First-principles data

Formula & Space group & System & Functional & Result & observed \\
\hline
CuAu-ordered Ga2AsP & P-4m2 & - & DFT (PBEsol) & lattice constant a 3.923 Å; lattice constant c 5.545 Å; density 4.775 g/cm³; mean distance to the nearest neighbour 2.388 Å; shortest distance from As to its first shell of neighbours 2.431 Å; longest distance from As to its first shell of neighbours 2.431 Å & - \\
zirconium titanate & P2/c & - & DFT (PBE) & lattice constant a 5.520 Å; lattice constant b 5.536 Å; lattice constant c 5.834 Å; density 4.277 g/cm³; mean distance to the nearest neighbour 1.964 Å; β of the conventional cell 117.8 ° & ZrTiO4 (orthorhombic, Pbcn): density = 5.15 g/cm³ (theoretical density from unit cell) \\
MgZn$_{2}$S$_{2}$Se & P3m1 & +3% biaxial strain in the (0001) plane & DFT (PBE) & lattice constant a 4.099 Å; lattice constant c 9.556 Å; density 3.560 g/cm³; mean distance to the nearest neighbour 2.434 Å; shortest distance from Mg to its first shell of neighbours 2.472 Å; longest distance from Mg to its first shell of neighbours 2.482 Å & - \\
HgF2 & Fm-3m & - & DFT (PBEsol) & lattice constant a 5.548 Å; density 9.278 g/cm³; mean distance to the nearest neighbour 2.403 Å; shortest distance from F to its first shell of neighbours 2.403 Å; longest distance from F to its first shell of neighbours 2.403 Å & a = 5.54 Å (fluorite type) \\
Sr$_{2}$RuNbO$_{6}$ & I4/m & +0.75% biaxial strain in the (001) plane & DFT (PBEsol) & lattice constant a 5.618 Å; lattice constant c 7.909 Å; density 6.190 g/cm³; mean distance to the nearest neighbour 2.116 Å; shortest distance from Sr to its first shell of neighbours 2.666 Å; longest distance from Sr to its first shell of neighbours 2.946 Å & - \\
Li$_{2}$BiNbO$_{6}$ & Amm2 & -3% uniaxial strain along [010] & DFT (PBE) & lattice constant a 5.904 Å; lattice constant b 6.573 Å; lattice constant c 7.843 Å; density 4.493 g/cm³; mean distance to the nearest neighbour 1.943 Å; shortest distance from Nb to its first shell of neighbours 1.779 Å & - \\
W$_{2}$MoS$_{9}$ & Cmmm & at 0.5 GPa & r2SCAN meta-GGA & lattice constant a 9.046 Å; lattice constant b 15.66 Å; lattice constant c 4.650 Å; density 3.793 g/cm³; mean distance to the nearest neighbour 2.328 Å; shortest distance from Mo to its first shell of neighbours 2.325 Å & - \\
HfTiN$_{2}$ & P$\bar{6}$m2 & - & DFT (PBEsol) & lattice constant a 3.030 Å; lattice constant c 5.224 Å; density 10.17 g/cm³; mean distance to the nearest neighbour 2.168 Å; shortest distance from Hf to its first shell of neighbours 2.214 Å; longest distance from Hf to its first shell of neighbours 2.214 Å & - \\
AlB$_{3}$N$_{4}$ & C2/m & +0.5% biaxial strain in the (001) plane & rVV10 & lattice constant a 9.180 Å; lattice constant b 5.296 Å; lattice constant c 6.730 Å; density 2.544 g/cm³; mean distance to the nearest neighbour 1.506 Å; shortest distance from N to its first shell of neighbours 1.448 Å & - \\
MgHg$_{3}$Ge$_{2}$Se$_{8}$ & C2 & -0.8% biaxial strain in the (001) plane & DFT (PBE) & lattice constant a 8.163 Å; lattice constant b 11.45 Å; lattice constant c 8.261 Å; density 6.035 g/cm³; mean distance to the nearest neighbour 2.488 Å; shortest distance from Mg to its first shell of neighbours 2.613 Å & - \\
Si$_{4}$CSn$_{3}$ & Pm & +3% uniaxial strain along [010] & r2SCAN meta-GGA & lattice constant a 5.603 Å; lattice constant b 3.985 Å; lattice constant c 7.963 Å; density 4.487 g/cm³; mean distance to the nearest neighbour 2.245 Å; shortest distance from Sn to its first shell of neighbours 2.262 Å & - \\
SnGeSi$_{4}$ & Imm2 & +0.5% biaxial strain in the (001) plane & DFT (PBEsol) & lattice constant a 4.012 Å; lattice constant b 4.018 Å; lattice constant c 16.91 Å; density 3.700 g/cm³; mean distance to the nearest neighbour 2.426 Å; shortest distance from Ge to its first shell of neighbours 2.418 Å & - \\
YSc3In3N7 & I4mm & - & DFT (PBE) & lattice constant a 3.305 Å; lattice constant c 32.53 Å; density 6.226 g/cm³; mean distance to the nearest neighbour 2.275 Å; shortest distance from In to its first shell of neighbours 2.312 Å; longest distance from In to its first shell of neighbours 2.365 Å & - \\
HoCuMnSn2 & P4/nmm & - & DFT (PBE) & lattice constant a 4.328 Å; lattice constant c 11.26 Å & - \\
FeIrNi$_{2}$ & Pmm2 & +1% uniaxial strain along [010] & DFT (PBE) & lattice constant a 3.606 Å; lattice constant b 3.716 Å; lattice constant c 7.260 Å; density 12.47 g/cm³; mean distance to the nearest neighbour 2.522 Å; shortest distance from Ir to its first shell of neighbours 2.555 Å & - \\
Mn3Fe2Ni5 & P4/mmm & - & DFT (PBE) & lattice constant a 2.976 Å; lattice constant c 13.62 Å; density 7.842 g/cm³; mean distance to the nearest neighbour 2.499 Å; shortest distance from Ni to its first shell of neighbours 2.453 Å; longest distance from Ni to its first shell of neighbours 2.976 Å & - \\
Tm$_{2}$V$_{3}$Mn$_{2}$Ga$_{12}$ & R$\bar{3}$m & - & DFT (PBE) & lattice constant a 9.012 Å; lattice constant c 13.55 Å & - \\
KSr$_{2}$V$_{3}$O$_{10}$ & P4/mmm & - & PBE+U & lattice constant a 3.753 Å; lattice constant c 14.99 Å & - \\
Ni2CuSn & Fm-3m & +1.2% uniaxial strain along [111] & DFT (PBE) & lattice constant a 6.005 Å; density 9.194 g/cm³; mean distance to the nearest neighbour 2.590 Å; shortest distance from Cu to its first shell of neighbours 2.588 Å; longest distance from Cu to its first shell of neighbours 2.636 Å; mean transverse strain -0.312 % & unstrained Ni2CuSn (D0_3, Fm-3m): a = 5.934 Å \\
SnGeTe$_{2}$ & Cm & -0.5% biaxial strain in the (100) plane & DFT-LDA & lattice constant a 7.446 Å; lattice constant b 4.254 Å; lattice constant c 7.447 Å; density 6.666 g/cm³; mean distance to the nearest neighbour 2.893 Å & - \\
Ti$_{2}$SiGe & Pmmm & at 10 GPa & DFT (PBEsol) & lattice constant a 3.568 Å; lattice constant b 3.726 Å; lattice constant c 4.176 Å; density 5.876 g/cm³; mean distance to the nearest neighbour 2.580 Å; shortest distance from Ti to its first shell of neighbours 2.580 Å & - \\
PtPdNi$_{2}$Si$_{4}$ & Pm & - & DFT (PBE) & lattice constant a 5.387 Å; lattice constant b 3.457 Å; lattice constant c 5.910 Å; density 8.014 g/cm³; mean distance to the nearest neighbour 2.350 Å; β of the conventional cell 90.41 ° & - \\
ZrSi$_{2}$O$_{6}$ & C222 & -1.5% biaxial strain in the (100) plane & DFT (PBEsol) & lattice constant a 5.266 Å; lattice constant b 9.770 Å; lattice constant c 5.921 Å; density 2.654 g/cm³; mean distance to the nearest neighbour 1.655 Å; shortest distance from Si to its first shell of neighbours 1.619 Å & - \\
MgZnO$_{2}$ & Cm & +1.5% biaxial strain in the (001) plane & DFT (PBEsol) & lattice constant a 11.89 Å; lattice constant b 3.319 Å; lattice constant c 5.556 Å; density 4.207 g/cm³; mean distance to the nearest neighbour 1.977 Å; shortest distance from O to its first shell of neighbours 1.973 Å & - \\
Mn$_{6}$IrPd & P$\bar{6}$m2 & +1.6% uniaxial strain along [0001] & DFT (PBE) & lattice constant a 5.176 Å; lattice constant c 4.094 Å; density 10.98 g/cm³; mean distance to the nearest neighbour 2.427 Å; shortest distance from Ir to its first shell of neighbours 2.591 Å; longest distance from Ir to its first shell of neighbours 2.608 Å & - \\
IrCu$_{3}$Al$_{8}$ & C2 & - & DFT (PBEsol) & lattice constant a 7.660 Å; lattice constant b 6.025 Å; lattice constant c 7.875 Å; density 5.608 g/cm³; mean distance to the nearest neighbour 2.494 Å; β of the conventional cell 102.7 ° & - \\
RuPdGe$_{2}$ & Pmn2$_{1}$ & -0.75% biaxial strain in the (100) plane & r2SCAN meta-GGA & lattice constant a 3.261 Å; lattice constant b 5.710 Å; lattice constant c 6.527 Å; density 9.641 g/cm³; mean distance to the nearest neighbour 2.468 Å; shortest distance from Pd to its first shell of neighbours 2.448 Å & - \\
WRuO$_{4}$ & Cmmm & -3% biaxial strain in the (010) plane & DFT (PBE) & lattice constant a 6.613 Å; lattice constant b 6.989 Å; lattice constant c 2.745 Å; density 9.132 g/cm³; mean distance to the nearest neighbour 1.943 Å; shortest distance from O to its first shell of neighbours 1.888 Å & - \\
gallium niobate & P$\bar{4}$m2 & - & DFT (PBEsol) & lattice constant a 3.407 Å; lattice constant c 5.251 Å; density 6.173 g/cm³; mean distance to the nearest neighbour 1.925 Å & - \\
Ba$_{2}$TiPbO$_{6}$ & P4/mmm & at 5 GPa & DFT (PBE) & lattice constant a 4.145 Å; lattice constant c 8.241 Å; density 7.338 g/cm³; mean distance to the nearest neighbour 2.182 Å; shortest distance from Pb to its first shell of neighbours 2.072 Å; longest distance from Pb to its first shell of neighbours 2.202 Å & - \\
rock salt germanium selenide & - & - & DFT (PBEsol) & lattice constant a 5.554 Å; density 5.877 g/cm³; mean distance to the nearest neighbour 2.777 Å; shortest distance from Se to its first shell of neighbours 2.777 Å; longest distance from Se to its first shell of neighbours 2.777 Å & a = 5.73 Å (high-temperature cubic B1); GeSe (Pnma): density = 5.6 g/cm³ \\
Co$_{2}$NiCu$_{2}$ & Imm2 & -0.5% biaxial strain in the (010) plane & DFT (PBEsol) & lattice constant a 2.438 Å; lattice constant b 3.612 Å; lattice constant c 12.18 Å; density 9.405 g/cm³; mean distance to the nearest neighbour 2.418 Å; shortest distance from Cu to its first shell of neighbours 2.420 Å & - \\